{"compound": "wurtzite beryllia", "method": "MS-B86bl", "theoretical smallest direct gap [eV]": 7.913, "experiment": "band gap 10.2 eV (bromellite)"}
{"compound": "MoIr2Al", "space_group": "P4/mmm, No. 123", "system": "in the MoNi2Al lattice", "method": "r2SCAN meta-GGA", "mean distance to the nearest neighbour [Å]": 2.509, "mean distance from the Ir site to its 12 nearest neighbours [Å]": 2.595}
{"compound": "Zn3SeTe2", "space_group": "P63mc", "method": "r2SCAN meta-GGA", "remark": "without LO-TO splitting", "top optical phonon [cm-1]": 230}
{"compound": "CuInSiTe4", "space_group": "I-4, No. 82", "method": "SevenNet-0 (machine-learned potential)", "energy of formation [eV/atom]": -0.19}
{"compound": "TiAu2Cd", "space_group": "Fm-3m", "method": "r2SCAN meta-GGA", "theoretical band gap [eV]": 0.00}
{"compound": "Cu4Zn2Al", "space_group": "I4/mmm", "method": "DFT (PBEsol)", "lowest optical phonon at the zone centre (negative if imaginary) [cm⁻¹]": 53.68, "resistivity from phonons at 300 K (in the basal plane) [μΩ cm]": 7.023, "resistivity from phonons at 300 K (along c) [μΩ cm]": 5.651, "electron-phonon coupling constant λ": 0.242, "electrons' mean free path at 300 K [nm]": 18.27}
{"compound": "BaYBS4", "space_group": "C2/m, No. 12", "system": "in the BaBiBS4 lattice", "method": "r2SCAN meta-GGA", "mean distance to the nearest neighbour [Å]": 2.261, "mean distance from the Y site to its 3 nearest neighbours [Å]": 2.772}
{"compound": "calcium tin oxide", "space_group": "C2/m, No. 12", "method": "r2SCAN meta-GGA", "lowest optical phonon at the zone centre (negative if imaginary) [cm⁻¹]": 64.51, "mean electronic relative permittivity": 3.584, "long-wavelength refractive index (mean over directions)": 1.893}